Simulation summary

| formula | functional | remark | reaction energy with each species adsorbed separately [eV] |
|---|---|---|---|
| CF3C(O)O(a) → CF3CO(a) + O(a) on the Ir(100) facet | RPBE//rev-vdW-DF2 | not checked against measurements | 0.31 |